Calculated properties

r²SCAN run on aluminum- and gadolinium-doped Pca2_1 Hf0.5Zr0.5O2 with the two dopants on 3.12% and 3.12% of the cation sites respectively and 1.56% of the O sites vacant for charge compensation, stress-free, one quasi-random Hf15Zr15AlGdO63 cell, single domain, axis 1 the long one and 3 along the polarization as counted from fluorite (remark: not checked against measurements) finished: d33 piezoelectric coefficient = -1.9 pm/V, d31 piezoelectric coefficient = -4.5 pm/V, d32 piezoelectric coefficient = -2.0 pm/V, d15 piezoelectric coefficient = -3.5 pm/V, d24 piezoelectric coefficient = 9.6 pm/V, effective piezoelectric coefficient d33,f of a clamped film along c = -3.67 pm/V